r2SCAN+SOC predicts that the (110) surface of TiNb2CN2 (I4/mmm) (8.7 Å film) has a density of states N(E) averaged over approximately E$_{F}$ ± 0.2 eV of 0.387 states/eV per atom.
GGA-PBEsol predicts that the (100) surface of NpRu2Si2 (I4/mmm) (8.2 Å film) has a nearest-neighbor distance averaged over all atoms of 2.473 Å, a slab thickness between the outermost nuclei of 6.279 Å and a shortest nearest-neighbor distance of 2.316 Å.
GGA-PBEsol gives a neutral germanium-on-nickel antisite defect (Ge$_\text{Ni}$) in tetragonal Ge$_{2}$HfNi$_{2}$ (I4/mmm, #139) (25-atom simulation cell) a density of states N(E) averaged over approximately E$_{F}$ ± 0.4 eV of 0.415 states/eV per atom.
HSE predicts that monoclinic Al$_{3}$AsGa$_{3}$Sb$_{5}$ (Pm, #6) has a calculated largest energy gap near the Fermi level of 1.011 eV and a calculated E$_{gap}$ (HOMO-LUMO) of 1.011 eV.
r²SCAN predicts that a (001) surface slab of CoCr$_{2}$Te$_{4}$ (slab thickness of about 12 Å, surface indexed in the ordered cell) has a density of states N(E) averaged over approximately E$_{F}$ ± 0.2 eV of 0.464 states/eV per atom, a spin polarization near the Fermi level of 47.92 % and a highest spin magnetic moment among all atomic sites of 3.619 μB.
GGA-PBEsol predicts that a neutral antimony-on-bismuth antisite defect (Sb$_\text{Bi}$) in monoclinic BaBiSbZn (C2/m, #12) (32-atom host supercell, chemical potentials taken from the elemental phases) has an E$_{f}$ of -0.08 eV.
rev-vdW-DF2 predicts that monoclinic ordered Bi$_{2}$Se$_{0.5}$STe$_{1.5}$ (Pm, #6) (remark: doubtful: the gap is so narrow that the bands may be inverted) has a conduction-band effective mass of 0.15 m0.
r²SCAN gives Mg4Cu5Zn (P4/mmm) a formation energy of -0.07 eV per atom.
r²SCAN predicts that a tetragonal BaIr$_{2}$Sn$_{2}$(101) slab (I4/mmm, #139) (12.5 Å thick layer) has a specific surface energy of 1.00 J m⁻².
GGA-PBEsol gives monoclinic Ir$_{2}$RhTe$_{6}$ (C2/m, #12) a formation energy of -0.34 eV per atom.
HISS predicts that a (010) surface slab of La$_{2}$Pd$_{2}$RhSn$_{3}$Y (~13 Å thick ({10-10} of the parent hexagonal lattice), outermost La replaced by Lu) has a density of states N(E) averaged over approximately E$_{F}$ ± 0.2 eV of 0.410 states/eV per atom.
HSE predicts that a tetragonal GeLaTa(100) slab (P4/nmm, #129) (8.1 Å thick layer) has a WF of 3.27 eV.
MS-PBEl gives a (001) film of Sc2Ti2CBi2 (about 15 Å thick (on the ordered crystal's own axes), with Hf for the outermost Sc) (remark: doubtful) a WF of 3.34 eV.
vdW-DF gives aluminum substituting for scandium (Al$_\text{Sc}$) in trigonal N$_{3}$Sc$_{2}$Y (P$\bar{3}$m1, #164) (1 in every 8 substituted) a density of states N(E) averaged over approximately E$_{F}$ ± 0.4 eV of 0.026 states/eV per atom.
r²SCAN gives the (11-20) surface of ZrCuAl (P-6m2) (4.2 Å film) a specific surface energy of 1.89 J m⁻².
GGA-PBEsol predicts that KAuTe2 (P4/mbm) (remark: doubtful) has a directionally averaged hole effective mass (harmonic mean) of 1.091 m0.
PET-OMat-S (machine-learned potential) gives orthorhombic CaMn$_{2}$NP (Cmcm, #63) a mean atomic volume of 12.9 A^3/atom.
PET-OMAD-S (machine-learned potential) predicts that silver substituting for mercury (Ag$_\text{Hg}$) (10-fold site) in monoclinic Ba$_{3}$Hg$_{10}$In (C2/m, #12) (1 in every 20 substituted) has a substitution energy E$_{sub}$ of 0.36 eV.
r²SCAN predicts that trigonal O$_{6}$SnSrTe (P312, #149) has a formation energy of -1.96 eV per atom.
GGA-PBEsol predicts that monoclinic AuInPd$_{4}$ (C2/m, #12) has a density of states N(E) averaged over approximately E$_{F}$ ± 0.2 eV of 0.483 states/eV per atom.
r²SCAN predicts that a triclinic BaCrF$_{8}$Sr$_{2}$(110) slab (P$\bar{1}$, #2) (3.5 Å thick layer) has a highest spin magnetic moment among all atomic sites of 3.239 μB.
PET-OMat-S (machine-learned potential) gives a monoclinic AgAuTe(001) slab (C2/m, #12) (5.6 Å thick layer) a specific surface energy of 0.21 J m⁻².
TM gives Mn substituting for Mg in chalcopyrite MgSiAs2 (I-42d) (1 in 10) a total spin moment m$_{s}$ of the cell of 5.001 μB and a highest spin magnetic moment among all atomic sites of 4.179 μB.
PET-OMat-S (machine-learned potential) predicts that a neutral Zr vacancy (site 2 of 2) in ScHfZr6 (P-6m2) (24-atom cell, from the pure elements) has an E$_{f}$ of 2.33 eV.